Calculated properties

Sc3AsS2 (space group P-3m1) | HSE06 | calculated E_gap: 0.00 eV
Co3Ta (10-10) surface (space group No. 194), 8.8 Å film | PBEsol | calculated E_gap: 0.00 eV
AgFe2S3 (space group No. 14) | HSE06 | calculated E_gap: 0.00 eV
Rb2GeClBr3 (space group No. 71) | r2SCAN | calculated E_gap: 1.37 eV
K2Cd2STe2 (space group C2/m) | HSE06 | calculated E_gap: 2.38 eV
Mg3Lu2ScN3O3 (space group C2/m) | r2SCAN | calculated E_gap: 1.20 eV
Ag2In2SSe3 (space group C2) | DD-RSH-CAM | calculated E_gap: 1.41 eV
μ-Ni7Nb6 (10-11) surface, 12.4 Å film | HISS | calculated E_gap: 0.00 eV
Sb4S2SeTe3 (space group Cm), sheet, 1 layer | GAM | calculated E_gap: 0.98 eV
ZnHgTe2 (1 0 0) surface (space group No. 33), 7.7 Å film | HSE06 | calculated E_gap: 1.85 eV
Pt2IrS6 (space group No. 12), freestanding sheet, 2 layers | r2SCAN+SOC | calculated E_gap: 0.00 eV
Zn2IrTa (space group No. 119) | PBEsol (remark: doubtful: the gap is so narrow that the bands may be crossed or inverted) | calculated E_gap: 0.10 eV